First-principles data

r2SCAN+rVV10+SOC predicts that the (10-10) face of intermetallic TiMo2 (P-3m1) (7.6 Å film) has a calculated band gap Eg of 0.00 eV.

HSE06+D3(BJ) predicts that a sheet of LiZnCl3 (Cmc21) (1 layer) has a calculated band gap Eg of 6.31 eV.

hybrid DFT (HSE06) predicts that the (101) face of hafnium molybdenum germanide Hf4MoGe3 (I4/mcm) (11.7 Å film) has a calculated band gap Eg of 0.00 eV.

DFT (r2SCAN) predicts that the strontium nickel fluoride Sr2NiF6 (P-3m1) has a calculated band gap Eg of 3.54 eV.